Si(110), with one H on each top Si atom, then modified (H replaced by F: 9.6 per nm²), recoil ejection of SiF from the surface, kick along the outward normal to the group SiF as a whole, which has 3 Si-Si bonds to the surface and whose Si lies 1.34 Å below the highest atom, 1.25 nm² cell at 0 K
functional: r2SCAN
remark: Bader's method divides the host's own bonds unreliably
initial Bader charge of the Si recoil atom: 0.80 e
pre-recoil average Bader net charge of the silicon atoms bonded to it: 0.63 e